Computed values

* amorphous SiO2 film surface with an areal OH density of 4.1/nm², reaction O-H* + Hf(MeCp)2Me2 → O-Hf(MeCp)2Me* + CH4 (Hf(MeCp)2Me2 = dimethylbis(methylcyclopentadienyl)hafnium), 1.45 nm² of surface per supercell: optB88-vdW//r²SCAN+rVV10 (remark: r2SCAN+rVV10 missed its lab check on barriers; one patch of a glass that a learned potential made; the slab has a lower form) activation energy from the adsorbed state 0.52 eV, apparent activation energy relative to the separated reactants -0.78 eV